Within r²SCAN+D3(BJ), WMoTe4 (space group P2_1/m, monoclinic) (uniaxial strain ∥ [010]: -2.4%) is found to have a longest distance from Mo to its first shell of neighbours of 2.869 Å and a mean transverse strain of 0.962 %.
Within GGA-PBEsol, SiHfCN (space group P4/mmm) is found to have a volume of 11.0 Å³/atom.
Within PBE+D4, CuAlCl4 (space group P2/m) (-1.2% uniaxial strain along [100]) is found to have a mean electron mass of 0.47 m_e.
Experiment gives TaS2 (hexagonal) a formation enthalpy of -354 kJ/mol (298 K). Within MACE-MPA-0 (machine-learned potential), TaS2 (space group Pnnm, orthorhombic) is found to have an energy of formation of -0.88 eV/atom.
Within PET-MAD-S 1.6 (machine-learned potential), CsSnIBr2 perovskite (space group P4/mmm, tetragonal) (uniaxial strain ∥ [110]: -1%) is found to have a volume of 42.1 Å³/atom.
Within GGA-PBEsol, MgLa2Ge2 (space group P4/mbm, tetragonal) is found to have a density of states within about 0.2 eV of the Fermi level of 0.381 states/eV per atom.
VSnSSe3 (space group P3m1, trigonal) was studied in rev-vdW-DF2, where its volume equals 22.5 Å³/atom.
AuBiS2 (space group P3m1, trigonal) was studied in PET-OMAD-S (machine-learned potential), where its lowest optical phonon at the zone centre (negative if imaginary) equals 18.02 cm⁻¹.
Sr3V2O5F2 (space group I4/mmm, tetragonal) was studied in PBE+U, where its net moment equals 0.00 μB/atom.
A 2D form of SbI3 (under an in-plane biaxial strain of +1.6%) was studied in r²SCAN, where its electron affinity equals 4.03 eV.
Within GGA-PBEsol, Cd2SSe (space group P3m1, trigonal) ((11-20) plane strained biaxially by +3%, remaining dimensions unchanged) (remark: without LO-TO splitting) is found to have a top optical phonon of 238 cm-1.
MoZrN2 (space group P-6m2) (on the lattice of HfZrN2) was studied in GGA-PBEsol, where its mean distance to the nearest neighbour equals 2.243 Å and its mean distance from the Mo site to its 6 nearest neighbours equals 2.220 Å.